| compound | space group | system | functional | remark | defect formation energy [eV] |
|---|---|---|---|---|---|
| anti-rutile dititanium nitride | - | neutral interstitial H, Ti-rich environment, 24 atoms per supercell | PET-MAD-S 1.6 (machine-learned potential) | - | -0.30 |
| Ti<sub>4</sub>Co<sub>7</sub>Ge<sub>6</sub> | #229 | neutral Ge vacancy, pure-element reservoirs, 34-atom supercell | AM05 | doubtful: it includes the strain energy of another functional's geometry | 3.13 |
| Ba2AuIn3Al4 | P-4m2 | neutral N interstitial, 30-atom cell, from the pure elements | PET-MAD-S 1.6 (machine-learned potential) | - | -0.61 |
| Ta5Se2 | - | neutral Ta vacancy (next to 14 Ta) in a sheet, 28-atom cell, Se-rich | PBEsol | - | 3.89 |
| MgVPd<sub>14</sub> | #123 | neutral Pd vacancy (site 2 of 5), pure-element reservoirs, 32-atom supercell | SevenNet-0 (machine-learned potential) | - | 0.94 |
| Ca3Au9Sn2 | C2/m | neutral Au-on-Sn antisite, 28-atom cell, from the pure elements | SG4 | doubtful: it includes the strain energy of another functional's geometry | 0.62 |
| Nb2FePtSn2 | I-42d | neutral Nb vacancy, 24-atom cell, from the pure elements | r²SCAN | - | 2.44 |
| IrCu<sub>2</sub>Al<sub>3</sub> | #123 | neutral antisite Al on the Ir sublattice, pure-element reservoirs, 24-atom supercell | PBEsol | - | 2.38 |
| lithium manganese(II) phosphate | #63 | neutral P vacancy, pure-element reservoirs, 28-atom supercell | r2SCAN+rVV10 | not the ground state | 8.64 |
| L21 HfNi<sub>2</sub>Al | - | neutral Al vacancy, pure-element reservoirs, 32-atom supercell | PBEsol | - | 3.33 |
| Pb7STe6 | P-1 | neutral Pb vacancy (site 1 of 4), 28-atom cell, from the pure elements | HSE06 | doubtful: it includes the strain energy of another functional's geometry | 2.46 |
| Ta2RuNiSi2 | R3m | neutral Si vacancy (4-fold site), 24-atom cell, from the pure elements | MS1 | doubtful: it includes the strain energy of another functional's geometry | 4.35 |
| AgNi2AsO6 | R3 | neutral As interstitial, 40-atom cell, from the pure elements | r2SCAN+rVV10 | doubtful: a label or description may not fit the structure that was computed | -1.46 |
| MgInAlO<sub>4</sub> | #8 | neutral O vacancy (next to 1 Al, 1 In and 2 Mg), pure-element reservoirs, 28-atom supercell | MS0 | doubtful: it includes the strain energy of another functional's geometry | 4.82 |
| Ca<sub>6</sub>GeO<sub>8</sub> | #225 | neutral O vacancy (6-fold site), pure-element reservoirs, 30-atom supercell | PBEsol | - | 7.01 |
| ordered PbS<sub>0.4</sub>Se<sub>0.4</sub>Te<sub>0.2</sub> | #8 | neutral Se vacancy (site 2 of 2), pure-element reservoirs, 30-atom supercell | AM05 | doubtful: it includes the strain energy of another functional's geometry | 2.25 |